Compound; Space group; Functional; Optical absorption coefficient for vertical transitions at a wavelength of 589 nm [per μm]; Ideal solar conversion efficiency of a 0.5 micron thick PV cell without phonon-assisted absorption [%]
Na4FeI6F; F-43m; r2SCAN+U+rVV10 shifted to the HSE06 gap; 1.4; 18.5
Yb2MgS4; Fd-3m; r2SCAN shifted to the HSE06 gap; 0.00; 16.1
Ca3BiP; Pm-3m; r2SCAN+rVV10 shifted to the HSE06 gap; 28; 18.8
sulvanite Cu3VS4; P-43m; r2SCAN shifted to the HSE06 gap; 0.00; 9.2
cubic Ca6Sn2NH; Fm-3m; r2SCAN shifted to the HSE06 gap; 30; 31.3
cubic Ra2NpPuO6; Fm-3m; r2SCAN shifted to the HSE06 gap; 0.00; 5.2
MgNbIrZn; F-43m; r2SCAN shifted to the HSE06 gap; 76; 21.7
cubic LiNbIrIn; F-43m; r2SCAN shifted to the HSE06 gap; 74; 18.2
BiCoS; P213; r2SCAN shifted to the HSE06 gap; 57; 27.0
Rb4CdPu3O12; Im-3m; r2SCAN shifted to the HSE06 gap; 14; 20.2
LiTaOsSn; F-43m; r2SCAN shifted to the HSE06 gap + SOC; 29; 13.2
cubic Fr2AgInBr6; Fm-3m; r2SCAN+rVV10 shifted to the HSE06 gap; 0.78; 15.2
cubic Tl2CeUO6; Fm-3m; r2SCAN shifted to the HSE06 gap; 0.00; 4.5
MgAgAs-type LuNiSb; -; r2SCAN shifted to the HSE06 gap; 37; 2.5
Bi2MgSe4; Fd-3m; r2SCAN+rVV10 shifted to the HSE06 gap; 0.00; 9.9
cubic Ba2CrTaS6; Fm-3m; r2SCAN shifted to the HSE06 gap; 20; 23.6
K2PdBr6; Fm-3m; r2SCAN+rVV10 shifted to the HSE06 gap; 10; 15.1
cubic EuIrTlH6; F-43m; r2SCAN shifted to the HSE06 gap; 0.00; 19.5
cubic Sr2MnTiO6; Fm-3m; r2SCAN+U shifted to the HSE06 gap; 0.00; 2.5
cubic LiVCoAl; F-43m; r2SCAN shifted to the HSE06 gap; 110; 21.8
cubic WN2; Fd-3m; r2SCAN shifted to the HSE06 gap; 15; 32.8
cubic KBaHgBi; F-43m; r2SCAN+rVV10 shifted to the HSE06 gap; 90; 24.1
zinc-blende CdS; -; r2SCAN shifted to the HSE06 gap; 0.00; 19.7
cubic KHgTlSe; F-43m; r2SCAN shifted to the HSE06 gap + SOC; 30; 32.4
cubic Ra2CmOsO6; Fm-3m; r2SCAN shifted to the HSE06 gap; 0.00; 7.5
δ-UO3; -; r2SCAN shifted to the HSE06 gap + SOC; 0.00; 1.3
cubic CoTh6Cl15; Im-3m; r2SCAN+rVV10 shifted to the HSE06 gap; 12; 32.9
K3OAt; Pm-3m; r2SCAN+rVV10 shifted to the HSE06 gap; 2.2; 21.8
pyrite-type CdS2; Pa-3; r2SCAN shifted to the HSE06 gap; 0.00; 10.8